At the r2SCAN level, BeCu13O [P-3m1] shows a volumetric mass density of 8.28 g/cm3, an energy relative to competing phases of 69 meV atom⁻¹, a crystal binding energy relative to isolated atoms of 4.15 eV atom⁻¹ and a total density of states (TDOS) at EF of 0.26 per eV per atom.
At the r2SCAN level, VPdCuO6 [P21/m] shows a V/N of 12.6 Å³/atom.
According to r2SCAN, Cu5La6Sb8 [P2221] (elements: metals) has a lowest antisite pair formation energy of 2.33 eV.
According to r2SCAN, Ti11Ge4N18 [C2/m] has a computed electronic band gap of 0.00 eV.
According to r2SCAN+rVV10, CuBaP [P63/mmc] has an E_form of -0.90 eV atom⁻¹.
At the r2SCAN level, RuTi2Si [Fm-3m] shows a magnetic moment per atom of 0.00 μB/atom.
According to HSE06, NbInO3 [R-3] has a computed electronic band gap of 1.09 eV.
According to HSE06, MgRb2SiTe2Se2 [P-421m] has a computed direct band gap of 2.69 eV and a bandgap calculated with spin–orbit coupling (SOC) of 2.45 eV.
At the r2SCAN level, CsC6 [P6/mmm] shows a shear modulus of 66 GPa and a Young modulus of 166 GPa.
At the HSE06 level, Ta3Cd4SbO14 [R-3m] shows a computed direct band gap of 3.99 eV and a bandgap calculated with spin–orbit coupling (SOC) of 3.58 eV.
According to r2SCAN, Zr2CBi2 [P63/mmc] has a V/N of 23.9 Å³/atom.
According to HSE06, CdCu2GeO4 [C2/c] has a computed electronic band gap of 1.78 eV.
At the r2SCAN level, the (0001) surface plane of B2C3N6 [R-3c] shows a valence band maximum below the vacuum level of 6.73 eV.
At the r2SCAN level, V6CN [P-1] shows a volumetric mass density of 6.03 g/cm3, a crystal binding energy relative to isolated atoms of 5.64 eV atom⁻¹ and a total density of states (TDOS) at EF of 0.497 per eV per atom.
According to r2SCAN, KYHf2Te2O12 [P-3] has an area-averaged γ of the equilibrium crystal shape (ECS) of 0.61 J m-2, an area fraction of the dominant facet family in the Wulff shape of 50 %, a flatness of the Wulff construction of 3.14, an equilibrium crystal shape (ECS) elongation of 1, a Wulff shape sphericity Ψ of 0.73 and an E_f of a 5 nm nanoparticle of -2.372 eV atom⁻¹.
According to r2SCAN, GaCd5Cu2S8 [P-42m] (remark: the magnetic order is undecided) has a magnetic moment per atom of 0.06 μB/atom.
According to r2SCAN, NbTaO4 [P21] has a magnetic moment per atom of 0.00 μB/atom.
At the r2SCAN level, CaO [P63/mmc] shows a volumetric mass density of 3.36 g/cm3, an energy relative to competing phases of 85 meV atom⁻¹ and a crystal binding energy relative to isolated atoms of 5.60 eV atom⁻¹. Experiment gives CaO (Fm-3m) a density of 3.32 g/cm³ (293 K, approximate). Experiment gives CaO (cubic, Fm-3m) a cohesive energy of 5.5045 eV per atom (0 K).
According to HSEsol, Ba14Ag14Sb13P [P-6] has an E_form of -0.92 eV atom⁻¹.
According to HSE06, ScO4N [I4/m] has a computed electronic band gap of 4.61 eV.
At the r2SCAN level, Ti2ScN2 [R-3m] shows a shear modulus of 103 GPa and a Young modulus of 262 GPa.
At the r2SCAN level, La2RuPtAl2 [Pmc21] shows a V/N of 21.3 Å³/atom.
According to r2SCAN+rVV10, Sc3CuCs2Se6 [P321] has a shear modulus of 17 GPa and a Young modulus of 43 GPa.
According to r2SCAN+rVV10, PbCd2Br6 [R-3m] has a K0 of 19 GPa.
At the r2SCAN level, Ti4C2S3 [P63/mmc] shows a V/N of 14.2 Å³/atom.
At the r2SCAN+rVV10 level, Mg6Ca15Sb4As2S12 [C2/m] shows a V/N of 24.3 Å³/atom.
According to r2SCAN, Zr2AsN2 [C2/c] has a V/N of 15.9 Å³/atom.
According to r2SCAN+U, MnTiO4 [Cmmm] has a largest site-resolved magnetic moment of 2.61 μB, a μ0M of 0.00 T and an energy change from FM to the most stable non-FM ordering of -6 meV per magnetic atom.
According to r2SCAN, the (20-1) surface plane of Mg7La4Ge6 [C2/m] has an E_surf of 0.91 J m-2.
At the r2SCAN+rVV10 level, the (100) surface of (COS)(CO2)7 [P21] shows an E_surf of 0.12 J m-2.
At the r2SCAN level, the (010) surface plane of Ta2BaO6 [Pbam] shows an E_surf of 0.89 J m-2.
At the r2SCAN level, Pt2Ti4B9 [P3m1] shows an E_form of -0.89 eV atom⁻¹.